Compound, Space group, System, Theory, Remark, Result, measured
monoclinic SnS, #11, "(010) biaxial strain, ε = +3%", DFT (PBEsol), -, calculated band gap 0.00 eV, unstrained SnS (Pnma): band gap 1.09 eV
rhombohedral Pb7SSe4Te2, #166, "uniaxially strained by +1.6% along [11-20], zero transverse strain", r2SCAN meta-GGA, doubtful, mean electron mass 0.16 m_e, -
monoclinic In2HfSiO7, #8, uniaxial [001] strain of +1.6%, r2SCAN meta-GGA, -, "energy relative to the unstrained cell 1.072 meV/atom; uniaxial stress, positive in tension 1.753 GPa", -
rhombohedral ScZr2Rh4Zn, #166, "(11-20) biaxial strain, ε = -3%", r2SCAN meta-GGA, -, "density of states within about 0.2 eV of the Fermi level 0.531 states/eV per atom; energy relative to the unstrained cell 24.38 meV/atom; mean in-plane stress, positive in tension -8.424 GPa", -